{"compound": "HfTi₈PbSi₂C₆", "space_group": "P3m1", "method": "r2SCAN", "critical shear strain γ_c at peak stress [%]": 2, "theoretical shear strength of the (001) planes in the a direction [GPa]": 1.8}
{"compound": "Ag₂RhSiSe₅", "space_group": "P2₁/m", "method": "r2SCAN+rVV10", "atomic volume [A^3/atom]": 22.9}
{"compound": "aluminum molybdenum oxide (Al₂MoO₆)", "space_group": "P-31m", "method": "r2SCAN", "bulk modulus B_0 [GPa]": 261}
{"compound": "chromium thorium nitride (CrTh₂N₃)", "space_group": "Immm", "method": "r2SCAN", "enthalpy of formation [eV/atom]": -1.61}
{"compound": "francium bismuth copper fluoride (Fr₂BiCu₃F₁₁)", "space_group": "Cm", "method": "r2SCAN+U", "atomic volume [A^3/atom]": 17.6}
{"compound": "titanium niobium antimonide (Ti₃Nb₂Sb)", "space_group": "P-1", "method": "r2SCAN", "atomic volume [A^3/atom]": 17.9}
{"compound": "CsBeVS3", "space_group": "P63/mmc", "method": "r2SCAN", "magnetic moment [μ_B/atom]": 0.00}
{"compound": "lonsdaleite-type Sn", "system": "spin polarization neglected", "measured": "Sn (grey, Fd-3m): formation enthalpy = -2.09 kJ/mol (298 K, relative to white Sn)", "method": "r2SCAN", "enthalpy of formation [eV/atom]": 0.02}
{"compound": "Sn₂SiO₄", "space_group": "P2", "method": "r2SCAN+rVV10", "enthalpy of formation [eV/atom]": -2.11}
{"compound": "LuSc3O6", "space_group": "R3", "method": "r2SCAN", "enthalpy of formation [eV/atom]": -3.85}
{"compound": "As2Se3", "space_group": "R-3m", "measured": "As2Se3 (amorphous): shear modulus = 7 GPa (solid-like (unrelaxed) modulus of the glass); As2Se3 (amorphous, glass): Young's modulus = 18.3 GPa", "method": "r2SCAN+rVV10", "modulus of rigidity [GPa]": 26, "E-modulus [GPa]": 64}
{"compound": "radium telluride (RaTe₃)", "space_group": "P4bm", "method": "r2SCAN+rVV10", "enthalpy of formation [eV/atom]": -1.03}
{"compound": "Ti-Ir-Cu compound Ti₆IrCu", "space_group": "I4/mmm", "method": "r2SCAN", "enthalpy of formation [eV/atom]": -0.28}
{"compound": "NiTeO4", "space_group": "P21/c", "method": "r2SCAN+U", "modulus of rigidity [GPa]": 93, "E-modulus [GPa]": 235}
{"compound": "K₂SiP₂", "space_group": "Ibam", "method": "r2SCAN", "enthalpy of formation [eV/atom]": -0.62}
{"compound": "Mg-Mn-Ni compound MgMn₃Ni₄", "space_group": "P4/mmm", "method": "r2SCAN", "atomic volume [A^3/atom]": 12.7}
{"compound": "CrIrSi2", "space_group": "P21/c", "method": "r2SCAN", "atomic volume [A^3/atom]": 13.7}
{"compound": "Ag5H2F12", "space_group": "P21/c", "method": "r2SCAN", "modulus of rigidity [GPa]": 18, "E-modulus [GPa]": 48}
{"compound": "Sc2CHF", "space_group": "P3m1", "method": "r2SCAN+rVV10", "modulus of rigidity [GPa]": 85, "E-modulus [GPa]": 208}
{"compound": "magnesium vanadium oxide (MgVO₂)", "space_group": "R-3m", "method": "r2SCAN+U", "highest magnetic moment on any atom [μ_B]": 2.18, "magnetization [T]": 0.00, "energy of the lowest non-ferromagnetic order relative to the ferromagnetic state [meV per magnetic atom]": -257}
{"compound": "V3Si2O8", "space_group": "C2", "method": "r2SCAN+U", "D_calc [g/cc]": 4.27, "energy above the convex hull of competing phases [meV atom⁻¹]": 75}
{"compound": "Fe4S3", "space_group": "Cmcm", "method": "r2SCAN+rVV10", "highest magnetic moment on any atom [μ_B]": 2.93, "magnetization [T]": 0.00, "absolute DOS spin polarization at E_F [%]": 0.00}
{"compound": "SrTi3Au5", "space_group": "C2/m", "method": "r2SCAN", "D_calc [g/cc]": 11.72, "energy above the convex hull of competing phases [meV atom⁻¹]": 91, "atomisation energy per atom [eV/atom]": 4.15, "DOS(E_F) [per eV per atom]": 0.56}
{"compound": "MgZrAs2Se6", "space_group": "P1", "method": "r2SCAN+rVV10", "enthalpy of formation [eV/atom]": -0.71}